{"compound": "AlGa2Ni2", "space_group": "P-3m1, No. 164", "system": "start: PBEsol", "method": "G₀W₀@PBEsol", "electron lifetime at 2 eV (G0W0 on PBEsol) [fs]": 12.9, "electron λ_inel (2 eV, G₀W₀ on PBEsol) [nm]": 9.4, "τh at 2 eV (G₀W₀, PBEsol starting point) [fs]": 8.5, "hole inelastic mean free path at 2 eV (G0W0 on top of PBEsol) [nm]": 1.1, "electron λ_inel (5 eV, G₀W₀ on PBEsol) [nm]": 3.3}
{"compound": "Sn4Sb3", "space_group": "R-3m", "system": "start: PBEsol", "method": "G₀W₀@PBEsol", "electron lifetime at 2 eV (G0W0 on PBEsol) [fs]": 10.3, "electron λ_inel (2 eV, G₀W₀ on PBEsol) [nm]": 14.3, "τh at 2 eV (G₀W₀, PBEsol starting point) [fs]": 7.6, "hole inelastic mean free path at 2 eV (G0W0 on top of PBEsol) [nm]": 6.6, "electron λ_inel (5 eV, G₀W₀ on PBEsol) [nm]": 2.4}
{"compound": "PdFe2", "space_group": "P4/mmm, No. 123", "method": "G₀W₀@PBEsol", "electron lifetime at 2 eV (G0W0 on PBEsol) [fs]": 2.3, "electron λ_inel (2 eV, G₀W₀ on PBEsol) [nm]": 0.9, "electron λ_inel (5 eV, G₀W₀ on PBEsol) [nm]": 1.1, "τh at 2 eV (G₀W₀, PBEsol starting point) [fs]": 3.4, "hole inelastic mean free path at 2 eV (G0W0 on top of PBEsol) [nm]": 0.7, "PBEsol-based G₀W₀ electron inelastic mean free path ratio (majority over minority spin) at 2 eV": 33.3}
{"compound": "Pd3Fe3Mn2", "space_group": "P-4m2, No. 115", "system": "start: PBEsol", "method": "G₀W₀@PBEsol", "electron lifetime at 2 eV (G0W0 on PBEsol) [fs]": 2.3, "electron λ_inel (2 eV, G₀W₀ on PBEsol) [nm]": 0.6, "τh at 2 eV (G₀W₀, PBEsol starting point) [fs]": 3.2, "hole inelastic mean free path at 2 eV (G0W0 on top of PBEsol) [nm]": 0.6, "electron λ_inel (5 eV, G₀W₀ on PBEsol) [nm]": 0.9, "PBEsol-based G₀W₀ electron inelastic mean free path ratio (majority over minority spin) at 2 eV": 50.2}
{"compound": "Fe3Hf", "space_group": "P6_3/mmc, No. 194", "method": "G₀W₀@PBEsol", "electron lifetime at 2 eV (G0W0 on PBEsol) [fs]": 4.0, "electron λ_inel (2 eV, G₀W₀ on PBEsol) [nm]": 0.6, "electron λ_inel (5 eV, G₀W₀ on PBEsol) [nm]": 0.4, "τh at 2 eV (G₀W₀, PBEsol starting point) [fs]": 3.5, "hole inelastic mean free path at 2 eV (G0W0 on top of PBEsol) [nm]": 0.4, "PBEsol-based G₀W₀ electron inelastic mean free path ratio (majority over minority spin) at 2 eV": 4.4}
{"compound": "ZnNi2Mn3", "space_group": "P4/mmm, No. 123", "method": "G₀W₀@PBEsol", "electron lifetime at 2 eV (G0W0 on PBEsol) [fs]": 2.5, "electron λ_inel (2 eV, G₀W₀ on PBEsol) [nm]": 0.8, "electron λ_inel (5 eV, G₀W₀ on PBEsol) [nm]": 0.9, "τh at 2 eV (G₀W₀, PBEsol starting point) [fs]": 3.3, "hole inelastic mean free path at 2 eV (G0W0 on top of PBEsol) [nm]": 0.4, "PBEsol-based G₀W₀ electron inelastic mean free path ratio (majority over minority spin) at 2 eV": 19.9}
{"compound": "CoFeSi2", "space_group": "P2_1, No. 4", "method": "G₀W₀@PBEsol", "electron lifetime at 2 eV (G0W0 on PBEsol) [fs]": 5.7, "electron λ_inel (2 eV, G₀W₀ on PBEsol) [nm]": 1.7, "electron λ_inel (5 eV, G₀W₀ on PBEsol) [nm]": 1.7, "τh at 2 eV (G₀W₀, PBEsol starting point) [fs]": 3.2, "hole inelastic mean free path at 2 eV (G0W0 on top of PBEsol) [nm]": 0.5, "PBEsol-based G₀W₀ electron inelastic mean free path ratio (majority over minority spin) at 2 eV": 2.1}
{"compound": "NiFe3", "space_group": "Pm-3n, No. 223", "method": "G₀W₀@PBEsol", "electron lifetime at 2 eV (G0W0 on PBEsol) [fs]": 3.0, "electron λ_inel (2 eV, G₀W₀ on PBEsol) [nm]": 0.8, "electron λ_inel (5 eV, G₀W₀ on PBEsol) [nm]": 0.8, "τh at 2 eV (G₀W₀, PBEsol starting point) [fs]": 3.2, "hole inelastic mean free path at 2 eV (G0W0 on top of PBEsol) [nm]": 0.4, "PBEsol-based G₀W₀ electron inelastic mean free path ratio (majority over minority spin) at 2 eV": 16.9}
{"compound": "VCoSb", "space_group": "F-43m", "system": "start: PBEsol", "method": "G₀W₀@PBEsol", "electron lifetime at 2 eV (G0W0 on PBEsol) [fs]": 1.7, "electron λ_inel (2 eV, G₀W₀ on PBEsol) [nm]": 0.9, "τh at 2 eV (G₀W₀, PBEsol starting point) [fs]": 4.8, "hole inelastic mean free path at 2 eV (G0W0 on top of PBEsol) [nm]": 0.6, "electron λ_inel (5 eV, G₀W₀ on PBEsol) [nm]": 1.0}
{"compound": "NiCo2Mn3", "space_group": "P-3m1, No. 164", "method": "G₀W₀@PBEsol", "electron lifetime at 2 eV (G0W0 on PBEsol) [fs]": 3.7, "electron λ_inel (2 eV, G₀W₀ on PBEsol) [nm]": 1.3, "electron λ_inel (5 eV, G₀W₀ on PBEsol) [nm]": 1.0, "τh at 2 eV (G₀W₀, PBEsol starting point) [fs]": 3.7, "hole inelastic mean free path at 2 eV (G0W0 on top of PBEsol) [nm]": 0.7, "PBEsol-based G₀W₀ electron inelastic mean free path ratio (majority over minority spin) at 2 eV": 12.6}
{"compound": "Fe4CoNi", "space_group": "P4/mmm", "method": "G₀W₀@PBEsol", "electron lifetime at 2 eV (G0W0 on PBEsol) [fs]": 2.5, "electron λ_inel (2 eV, G₀W₀ on PBEsol) [nm]": 0.8, "electron λ_inel (5 eV, G₀W₀ on PBEsol) [nm]": 1.1, "τh at 2 eV (G₀W₀, PBEsol starting point) [fs]": 3.3, "hole inelastic mean free path at 2 eV (G0W0 on top of PBEsol) [nm]": 0.5, "PBEsol-based G₀W₀ electron inelastic mean free path ratio (majority over minority spin) at 2 eV": 26.6}
{"compound": "MnNaTe2", "space_group": "R-3m, No. 166", "method": "G₀W₀@PBEsol", "electron lifetime at 2 eV (G0W0 on PBEsol) [fs]": 2.1, "electron λ_inel (2 eV, G₀W₀ on PBEsol) [nm]": 0.5, "electron λ_inel (5 eV, G₀W₀ on PBEsol) [nm]": 1.1, "τh at 2 eV (G₀W₀, PBEsol starting point) [fs]": 2.9, "hole inelastic mean free path at 2 eV (G0W0 on top of PBEsol) [nm]": 0.9, "PBEsol-based G₀W₀ electron inelastic mean free path ratio (majority over minority spin) at 2 eV": 19.4}
{"compound": "NiCo3Fe8", "space_group": "P4/mmm, No. 123", "system": "start: PBEsol", "method": "G₀W₀@PBEsol", "electron lifetime at 2 eV (G0W0 on PBEsol) [fs]": 3.5, "electron λ_inel (2 eV, G₀W₀ on PBEsol) [nm]": 1.1, "τh at 2 eV (G₀W₀, PBEsol starting point) [fs]": 4.4, "hole inelastic mean free path at 2 eV (G0W0 on top of PBEsol) [nm]": 0.6, "electron λ_inel (5 eV, G₀W₀ on PBEsol) [nm]": 1.2, "PBEsol-based G₀W₀ electron inelastic mean free path ratio (majority over minority spin) at 2 eV": 31.0}
{"compound": "HgTe3", "space_group": "Im-3m, No. 229", "system": "start: PBEsol", "method": "G₀W₀@PBEsol", "electron lifetime at 2 eV (G0W0 on PBEsol) [fs]": 6.0, "electron λ_inel (2 eV, G₀W₀ on PBEsol) [nm]": 7.1, "τh at 2 eV (G₀W₀, PBEsol starting point) [fs]": 6.4, "hole inelastic mean free path at 2 eV (G0W0 on top of PBEsol) [nm]": 6.1, "electron λ_inel (5 eV, G₀W₀ on PBEsol) [nm]": 2.7}
{"compound": "L12-ordered PtFe3", "method": "G₀W₀@PBEsol", "electron lifetime at 2 eV (G0W0 on PBEsol) [fs]": 2.0, "electron λ_inel (2 eV, G₀W₀ on PBEsol) [nm]": 0.7, "electron λ_inel (5 eV, G₀W₀ on PBEsol) [nm]": 1.1, "τh at 2 eV (G₀W₀, PBEsol starting point) [fs]": 2.2, "hole inelastic mean free path at 2 eV (G0W0 on top of PBEsol) [nm]": 0.6, "PBEsol-based G₀W₀ electron inelastic mean free path ratio (majority over minority spin) at 2 eV": 25.4}
{"compound": "Au3PdH", "space_group": "P4/nmm, No. 129", "system": "start: PBEsol", "method": "G₀W₀@PBEsol", "electron lifetime at 2 eV (G0W0 on PBEsol) [fs]": 12.9, "electron λ_inel (2 eV, G₀W₀ on PBEsol) [nm]": 14.9, "τh at 2 eV (G₀W₀, PBEsol starting point) [fs]": 16.1, "hole inelastic mean free path at 2 eV (G0W0 on top of PBEsol) [nm]": 3.8, "electron λ_inel (5 eV, G₀W₀ on PBEsol) [nm]": 3.1}